{"compound": "a-InGaO (In:Ga = 1:5)", "system": "O atom (bonded to 3 Ga; 3.47 Å from the defect) at an O vacancy (charge +2; the missing O was bonded to 3 Ga; nearest metals Ga at 1.7 Å, Ga at 2.1 Å, Ga at 2.2 Å, Ga at 2.4 Å and Ga at 3.2 Å)", "method": "DFT (r2SCAN)", "remark": "not checked against measurements; a learned potential made the glass; without the cell's charged background, about 0.2 eV higher per unit of positive charge; with the core hole its sign may differ", "O 1s binding energy shift in the initial-state approximation, relative to the O mean in the pristine film [eV]": -0.06, "initial-state chemical shift of the O 1s XPS binding energy from the same atom's defect-free value [eV]": -0.15}
{"compound": "amorphous SiO2 with 4.1 OH/nm²", "system": "(cyclopentadienyl)tris(dimethylamido)hafnium adsorbed on a full inhibitor layer of acetic acid (bound by AcOH + OH* → C2H3O2* + H2O; 3.4 per nm²), supercell area 1.45 nm², p_gas = 10 Pa", "method": "transition-state theory on HSE06-D3(BJ)//r2SCAN+rVV10", "remark": "not checked against measurements; one patch of a glass that a learned potential made; the slab has a lower form; with estimated vibrations", "log10 of the equilibrium site occupancy (fraction of sites) by the intact molecule at 250 °C, neglecting reactions": -8.2}
{"compound": "rutile tin(IV) oxide", "system": "Fe substituting for Sn (FeSn), charge -1, spin 5/2, about D2h symmetry, nucleus: Sn with 6 O at 2.04 to 2.09 Å, 3.16 Å from the atom with the most spin, mean of 2 alike", "method": "PBEsol on HSE06 geometries", "remark": "the isotropic part lacks core polarization", "¹¹⁹Sn isotropic hyperfine parameter [MHz]": -21.9, "¹¹⁹Sn dipolar hyperfine coupling T (A∥ = a_iso + 2T) [MHz]": -0.99}
{"compound": "amorphous Ga2O3", "system": "O atom (bonded to 4 Ga; 2.20 Å from the defect) at an O vacancy holding one H (charge -1; as H on metal; the missing O was bonded to 3 Ga; nearest metals Ga at 1.8 Å, Ga at 1.9 Å, Ga at 2.4 Å, Ga at 3.3 Å and Ga at 3.6 Å)", "method": "HSE06 on r2SCAN geometries", "remark": "such values missed their lab check; a learned potential made the glass; metals trap two of the electrons, and in HSE06 such forms are almost never as stable as charge +1", "¹⁷O QCC (C_Q) [MHz]": 2.98}